DFT results

F⁻ production by DEA to gas-phase GaF3 with GaF2 as the neutral fragment was studied in r2SCAN-D4//ωB97X-D3(BJ) (remark: not checked against measurements), where its 0 K thermochemical threshold energy equals 1.75 eV.